compound; case; functional; E_ZPE [eV]; harmonic frequency of the softest vibrational mode [cm-1]; highest harmonic vibrational frequency [cm-1]
gaseous Ni(PF3); name: (trifluorophosphine)nickel; ωB97X-D3(BJ); 0.286; 183; 899
gaseous GeH(NH2)2⁺; singlet, cation of: diamidohydridogermanium; ωB97X-D3(BJ); 1.654; 222; 3700